Calculated properties

PET-OMat-S (machine-learned potential) gives InBPSb (P21/m) a formation energy per atom of 0.22 eV per atom. r²SCAN gives wurtzite BN (sheared by +3.38% between the [1-100] and [11-20] axes) a nearest-neighbor distance averaged over all atoms of 1.545 Å, a smallest first-neighbour distance of nitrogen of 1.545 Å and a maximum first-shell bond length around nitrogen of 1.578 Å. LDA predicts that ordered Mg0.25Cd0.25Zn0.5S (I-42m, No. 121) (with the lattice vectors of MgCdZn2Se4) has a calculated minimum direct band gap of 1.323 eV. HSEsol gives B2CS (I-42d, No. 122) a calculated minimum direct band gap of 2.134 eV.